First-principles data

A (110)-oriented surface of Al$_{2}$AsSb in Amm2 (t$_{film}$ = 7.7 Å) was studied in HSE06, where its work function Φ equals 4.48 eV.
A (110)-oriented surface of NiCuZnAl in F$\bar{4}$3m (t$_{film}$ = 8.2 Å) was studied in LDA, where its work function Φ equals 4.76 eV.
The (11-20) surface of BaGa in P63/mmc (8.4 Å film) was studied in PBEsol, where its work function Φ equals 2.82 eV.
Within PBEsol, a (100)-oriented surface of MgZr$_{2}$As$_{2}$ in P4/mbm (t$_{film}$ = 14.6 Å) is found to have a work function Φ of 4.04 eV.
The (001) surface of Ti3Nb2 in I4/mmm (21.8 Å film) was studied in r2SCAN+D3(BJ), where its work function Φ equals 3.35 eV.
Within optPBE-vdW, a (10$\bar{1}$0)-oriented surface of Sc$_{2}$Rh$_{4}$ZnSn in R$\bar{3}$m (t$_{film}$ = 6.4 Å) is found to have a work function Φ of 4.12 eV.
Within HSE06, a (010)-cut slab of Pd$_{6}$AuZn$_{2}$ (thickness ≈ 11 Å, indexed as {001} in the underlying tetragonal cell, Pt substituted for the outermost Pd) is found to have a work function Φ of 5.62 eV.
A (11$\bar{2}$0)-cut slab of IrRhNi$_{2}$Al$_{4}$ (approximately 8 Å thick, {110} in cubic notation, with silver replacing the outermost aluminum) was studied in r2SCAN, where its work function Φ equals 4.74 eV.